Calculated properties

We ran r2SCAN + Boltzmann transport on atomically flat, clean C40 TaSi2 (10-11) surface with Si termination (cut with its top layer 0.50 Å above the next (Si/Ta) layer, primitive surface cell) (remark: this method missed its lab check on pure metals) and found that its diffuse scattering fraction 1 - p (0 for specular scattering) is 0.605, its resistivity size-effect coefficient per surface, Δρ × t, thick-film limit, average over current directions is 24.13 μΩ cm nm, its surface-scattering contribution to the resistivity–thickness product per surface, thick-film limit, current along [1-210] is 15.82 μΩ cm nm, its surface-scattering contribution to the resistivity–thickness product per surface, thick-film limit, current along [10-1-2] is 32.38 μΩ cm nm, its complement of the specularity parameter, 1 - p, before structural relaxation (0 for specular scattering) is 0.597 and its surface-scattering contribution to the resistivity–thickness product per surface, thick-film limit, for fully diffuse scattering (p = 0) is 39.87 μΩ cm nm.